According to ωB97M-V/SMD//B3LYP-D4, the intermediate in the aqueous cleavage of the Si-N bond of Si(OH)3-NH2 (a cluster model of silicon nitride) by water (helped by H2PO4⁻) (3 further explicit waters, etchant at 1 mol/L, associative path; at this point: adduct) has a Si-N Wiberg bond order (bond to the leaving group) of 0.41, an intrinsic atomic orbital charge on the central Si of 1.85 e and an intrinsic atomic orbital charge on the leaving N of -0.76 e.
According to PBEsol + Boltzmann transport with a constant relaxation time, CaNi2Ge2 (calcium nickel germanide) [I4/mmm, #139] (crystal structure from r2SCAN) (remark: the same calculation in r2SCAN missed its lab check on Hall coefficients for a constant mean free path) has an ordinary weak-field Hall coefficient at 295 K (negative if electron-like) (field along a) of 1.34 ×10⁻¹⁰ m³/C, an ordinary weak-field Hall coefficient at 295 K (negative if electron-like) (field along c) of 0.592 ×10⁻¹⁰ m³/C and an ordinary weak-field Hall coefficient at 295 K (negative if electron-like) (averaged over directions) of 1.09 ×10⁻¹⁰ m³/C.
According to scalar-relativistic Hartree-Fock, the Ag + Re system (two neutral atoms in free space) (ΔE = E_pair − ΣE_atom, lowest electronic state identified) (remark: not checked against measurements; lacks spin-orbit coupling, which matters here) has an interaction energy (1.1 Å apart) of 163.4 eV, an interaction energy (1.2 Å apart) of 105.5 eV, an interaction energy (1.3 Å apart) of 69.90 eV, an interaction energy (1.4 Å apart) of 47.54 eV, an interaction energy (1.5 Å apart) of 32.54 eV and an interaction energy (1.6 Å apart) of 22.65 eV.
According to rev-vdW-DF2, *Al(CH3)2I → *Al(CH3)2 + *I on Al3Ti(110) (Al-terminated) (remark: this method puts whole depositions too far uphill; an adsorbate has partly split) has a reaction energy (each species adsorbed separately) of -0.07 eV.
At the rev-vdW-DF2//r2SCAN+rVV10 level, (cyclopentadienyl)tris(dimethylamido)hafnium adsorbed on a full inhibitor layer of butylphosphonic acid (bound by BuPO3H2 → PC4H10O3* + ½ H2; 5.7 per nm²) on clean Ru(0001) surface (cell footprint 1.57 nm²) (remark: not checked against measurements; the reference layer relaxed to a lower form) shows a molecular adsorption energy (negative if bound) of -0.57 eV.
According to DFT-PBEsol, Cu_2 on clean rutile TiO2(110) (without surface reaction) (remark: the same calculation in r2SCAN+rVV10 missed its lab check; the heaped form may be barely stable, or a saddle; depends on the slab's thickness) has an energy of the heaped or upright form less the flat-lying form of 1.12 eV.
According to rev-vdW-DF2, CH2CCH adspecies on the Si-terminated (011) surface of PtSi (cell axes b < a < c) (remark: this method missed its lab check) has a formation energy (against CH4(g) and H2(g)) of 3.60 eV.
According to DFT (r2SCAN), the bcc Mo Σ13(431)[-111] symmetric tilt GB with Al solute (dopant on Mo site, 0.99 dopant atoms/nm²) has a shortest Al-Mo distance of 2.53 Å, a Bader charge of the Al solute of 1.03 e and an expansion normal to the boundary, relative to the clean one of -0.02 Å.